Simulation summary

When ScRh3C [Pm-3m] is calculated with r²SCAN, the enthalpy of formation is -0.58 eV/atom.
We ran PBEsol on L10 NiPd (remark: doubtful) and found that its density of states within about 0.4 eV of the Fermi energy is 1.592 states/eV per atom, its spin polarization near EF is -48.10 %, its max. Γ phonon freq. (computed cell) is 229.8 1/cm and its highest spin magnetic moment among all atomic sites is 0.782 μB.
We ran r²SCAN on SrGa2B2N [I4/mmm] and found that its c-axis resistivity–mean free path product is 12.89 10⁻¹⁶ Ω m².
When AgTlSnF6 [P312] is calculated with PBEsol, the enthalpy of formation is -2.01 eV/atom.
When BaSrCo2Ga2Sn4 [Amm2] (on the lattice of BaSrPt2Ga2Sn4) is calculated with PBEsol, the lowest zone-center optical phonon frequency (negative if imaginary) is 37.73 1/cm.
When ScY2AlN4 [R-3m] is calculated with r²SCAN, the volume is 12.2 Å3/atom.
When Hf3ZrS8 [Pm] is calculated with r2SCAN+D3(BJ), the volume is 22.7 Å3/atom.
We ran r²SCAN on Ba2IrCu [Amm2] and found that its lowest zone-center optical phonon frequency (negative if imaginary) is 40.11 1/cm.
We ran PBEsol on HfPdAuGa [F-43m] and found that its enthalpy of formation is -0.58 eV/atom.
When InAl2B2As5 [R3m] (under +2.25% shear between [11-20] and [0001]) is calculated with PBEsol, the lowest zone-center optical phonon frequency (negative if imaginary) is 33.73 1/cm.
We ran HSE06 on In4NP3 [P3m1] and found that its calculated E_gap is 0.00 eV.
We ran LDA on Sc2S [P4/nmm] and found that its volume is 19.5 Å3/atom.
We ran HSE06 on InGa2P2As [Cm] and found that its calculated E_gap is 1.71 eV.
We ran LAK on VCrIr3Fe3 [P-6m2] (remark: doubtful: the cells may be in different spin or electronic states, so their differences needn't come from the stated change) and found that its density of states within about 0.2 eV of the Fermi energy is 0.923 states/eV per atom, its spin polarization near EF is -45.86 % and its highest spin magnetic moment among all atomic sites is 3.054 μB.
When RbCaSbBr6 [P312] is calculated with MACE-MPA-0+D3(BJ) (machine-learned potential) (remark: without LO-TO splitting), the ω_max(Γ) is 207 1/cm.
We ran r²SCAN on Sr2Rh [Fm-3m] (remark: doubtful: the average over energy may be far from the value at the Fermi level itself, and can even change the other way) and found that its density of states within about 0.2 eV of the Fermi energy is 0.948 states/eV per atom.
When GaTe (gallium(II) telluride) [R-3m] (at the lattice parameters of GaSe) is calculated with HSE06+D3, the calculated E_gap is 0.64 eV. In the lab, unstrained GaTe (layered, C2/m) shows a band gap of 1.66 eV (300 K).
We ran GAM on Ba2GaO3Br [P4/nmm] and found that its direction-averaged hole mass mh (harmonic mean) is 1.778 m₀.
We ran HSE06 on Si4GeSn3 [P2] and found that its enthalpy of formation is 0.14 eV/atom.
We ran AM05 on NaH2I [Pmmn] and found that its mean electronic dielectric constant ε∞ is 2.455 and its direction-averaged n(0) is 1.567.
We ran HSE06 on Zr5VN6 [P-3m1] (remark: not the ground state; doubtful: it includes the strain energy of another functional's geometry) and found that its enthalpy of formation is -1.67 eV/atom.
When 15R-zinc(II) sulfide (-4.5% uniaxial deformation along [1-100], cell otherwise fixed) is calculated with PBEsol, the lowest zone-center optical phonon frequency (negative if imaginary) is 45.00 1/cm, the mean electronic dielectric constant ε∞ is 6.074 and the direction-averaged n(0) is 2.464. Measurements on unstrained ZnS (phase not stated) find an electronic permittivity of 5.13. Measurements on unstrained ZnS (zincblende, F-43m) find a refractive index of 2.25 (at 10600 nm).
We ran PBEsol+DMFT on Ti4CN2 [I-4m2] and found that its calculated E_gap is 0.00 eV.
When antifluorite dipotassium telluride (uniaxial [001] strain of +3%) is calculated with MN12-SX, the calculated E_gap is 2.15 eV.